DFT results

TiN(111), with a full layer of NH in the places of the next N, Zr atom (bonded to 4 Cl, and to 3 N of the surface) of intact adsorbed ZrCl4, coverage 1.08 per nm² by r2SCAN+rVV10 (remark: an idealized termination) → shortest bond length Zr-Cl 2.48 Å, longest bond length Zr-Cl 2.51 Å, shortest bond length Zr-N (to the surface) 2.31 Å, longest bond length Zr-N (to the surface) 2.70 Å, height above the adsorbate-free surface's top heavy atom 1.8 Å
amorphous indium-gallium oxide (1:5 In:Ga), O atom (neighbours Ga at 1.91 Å (which has 4 O), Ga at 2.00 Å (5 O), In at 2.18 Å (5 O), In at 2.33 Å (6 O)), pristine, quenched model 5, 1 eV broadening, energies calibrated against the measured ZnO peak by LAK with a full core hole on r2SCAN geometries (remark: not checked against measurements; a learned potential made the glass) → peak cross-section of the O K-edge absorption (1st of 4 peaks) 1.17 Mb, peak cross-section of the O K-edge absorption (2nd of 4 peaks) 0.91 Mb, peak cross-section of the O K-edge absorption (3rd of 4 peaks) 1.02 Mb, peak cross-section of the O K-edge absorption (4th of 4 peaks) 0.36 Mb
fluorine-passivated β-Ga$_{2}$O$_{3}$(010) with 11.6 fluorine atoms per nm², ligand transfer F* + Al(C2H5)3 → C2H5* + AlF(C2H5)2, which hands C2H5 to a top Ga atom (originally bonded to 3 F and 2 O), in-plane supercell area: 1.37 nm2 by RPBE//r2SCAN+rVV10 (remark: r2SCAN+rVV10 missed its lab check on barriers; a more strongly bound state lies off this path; the saddle may be that of another motion; the surface is metastable, as it has a lower form) → overall barrier (largest rise from any state to a later one, desorption included) 0.15 eV
NH$_{4}$⁺-assisted cleavage by F⁻ of the Si–Ge bond in a SiH$_{2}$(OH)-GeH$_{3}$ cluster representing SiGe in water, associative mechanism, 3 additional explicit waters, preformed etchant complex at 1 mol/L by ωB97M-V/SMD//B3LYP-D4 (remark: this method missed its lab check) → Gibbs energy of the reactant complex relative to the separated reactants (25 °C) 17.7 kJ/mol, Gibbs energy of the first transition state relative to the separated reactants (Si-F forms, 25 °C) 37.5 kJ/mol, Gibbs energy of the first intermediate relative to the separated reactants (adduct, 25 °C) 28.8 kJ/mol, Gibbs energy of the second transition state relative to the separated reactants (Si-Ge breaks, 25 °C) 33.6 kJ/mol, Gibbs energy of the second intermediate relative to the separated reactants (with the bond broken and a new group on the center, 25 °C) 21.2 kJ/mol, Gibbs energy of the third transition state relative to the separated reactants (H transfer, 25 °C) 23.5 kJ/mol